First-principles data

1. YPt2Sn (#225): r2SCAN atomic volume 19.5 Å3/atom
2. CsAgBr3 (#36): r2SCAN atomic volume 33.3 Å3/atom